Formula  System  Method  Remark  Result
methylated amorphous SiO2 with 2.8 × 10¹⁴ Si-CH3/cm² and 1.4 × 10¹⁴ OH/cm² (SiOCH model)  reaction Ru(tmm)(CO)3 → Ru(tmm)(CO)2* + CO (Ru(tmm)(CO)3 = tricarbonyl(trimethylenemethane)ruthenium) at a full inhibitor layer of (dimethylamino)dimethyl(3,3,3-trifluoropropyl)silane (bound by SiMe2(C2H4CF3)(NMe2) + H* → SiC5H10F3* + C2H7N; 0.7 per nm²), cell footprint 1.45 nm²  r2SCAN+rVV10  one patch of a glass that a learned potential made; the slab may have a lower form  Bader partial charge on the reacting O atom in the transition-state structure -1.67 e; Bader partial charge on the reacting Ru atom in the transition-state structure 0.85 e; Bader partial charge on the reacting C atom in the transition-state structure 1.17 e
a-InGaZnO4 (cooling rate 3 K/ps)  Zn atom (bonded to 5 O; 2.51 Å from the defect) at an O vacancy holding two H (charge +2; as one H on metal and a hydroxyl; the missing O was bonded to 1 In, 1 Ga and 1 Zn; nearest metals In at 2.0 Å, Ga at 2.0 Å, Zn at 2.5 Å, Zn at 2.9 Å and Ga at 2.9 Å)  r²SCAN  not checked against measurements; a learned potential made the glass; without the cell's charged background, about 0.2 eV higher per unit of positive charge; with the core hole its sign may differ  ΔE_B(Zn 1s, initial state) with respect to the pristine-film Zn average -0.16 eV; initial-state zinc 1s core-electron binding energy minus that of the same atom without the defect -0.25 eV